First-principles data

Crystal & Symmetry & Case & Theory & Result \\
\hline
WTi2VO8 & C222 & - & SevenNet-l3i5 (machine-learned potential) & atomic volume 12 Å³ per atom \\
RuRhAl2 & P4/mmm & (110) surface, 6.3 Å film & PW91 & theoretical band gap E$_{g}$ 0.0 eV \\
InTe & #160 & 2D sheet, number of layers: 2 & LDA & directionally averaged hole effective mass (harmonic mean) 1.062 m₀ \\
TiNbO$_{4}$ & - & (010)-oriented slab, ~10 Å slab cut parallel to {110} of the tetragonal parent structure, with Se occupying the outermost O sites & PW91 & vacuum work function 4.6 eV \\